Calculations on Si-Ge bond breaking by H2O in the water-solvated SiF$_{3}$-Ge(SiH$_{3}$)$_{3}$ cluster model of SiGe (3 additional explicit water molecules, pure water, associative mechanism) with ωB97M-V/C-PCM//B3LYP-D4 (remark: this method missed its lab check) yield a Gibbs energy of the reactant complex relative to the separated reactants (25 °C) of 23.5 kJ/mol, a Gibbs energy of the first transition state relative to the separated reactants (Si-O forms and H transfer, 25 °C) of 53.6 kJ/mol, a Gibbs energy of the first intermediate relative to the separated reactants (adduct, 25 °C) of 24.1 kJ/mol, a Gibbs energy of the second transition state relative to the separated reactants (Si-Ge breaks, 25 °C) of 77.0 kJ/mol, a Gibbs energy of the second intermediate relative to the separated reactants (with the bond broken and a new group on the center, 25 °C) of 58.6 kJ/mol and a Gibbs energy of the product complex relative to the separated reactants (25 °C) of -37.9 kJ/mol.

With HSE06//r2SCAN+rVV10, we obtain for GaN(0001), with NH2 on three in four of the top Ga atoms and NH3 on the rest, after adsorbing 1.0 HCl per nm² (1.05 nm² cell) (remark: a rebuilt layer, which a real surface needn't reach; the polar slab has an unscreened field) a shift of the vacuum level from the unmodified surface (against the potential deep in the slab) of 0.70 eV.

With rev-vdW-DF2, we obtain for the band of the bend of CH bonded to three C (mixed with the motion of the slab's own bonds; 8 modes per cell) at the reacting site after the step C-H* + Hf(NMe2)4 → C-Hf(NMe2)3* + HNMe2 on diamond(111) with 1 ML of H (one on each surface C atom) (A$_{cell}$ = 0.9 nm²) (remark: the product may have lower forms) a harmonic wavenumber (intensity-weighted mean) of 1228 cm-1.

Calculations on acetic acid adsorbed on hydroxylated tetragonal SrTiO3(001), SrO-ended, with 3.3 OH that bridge two Sr and 3.3 lattice OH per nm² (molecular adsorption, coverage 0.83 nm⁻²) with r2SCAN+rVV10 (remark: the real surface's reconstruction is left out; the surface is metastable, as it has a lower form; at best metastable, as a reacted form is lower in r2SCAN+rVV10; a bond of the surface opens) yield a deformation energy of the surface of 1.09 eV, a deformation energy of the adsorbate of 2.37 eV, an interaction energy of the deformed adsorbate and surface of -4.85 eV and a nonlocal dispersion term of the adsorption energy of -0.36 eV.